Simulation summary

| Compound | Symmetry | Theory | Density [g/cm³] | E_hull (compound itself excluded from the hull) [meV per atom] | Cohesive energy per atom [eV per atom] |
|---|---|---|---|---|---|
| lithium thallium bismuth oxide Li4TlBiO6 | #13 | DFT (r2SCAN) | 6.90 | 31 | 3.82 |
| CaAg2SiSe4 | I222 | r²SCAN+rVV10 | 5.23 | 42 | 3.81 |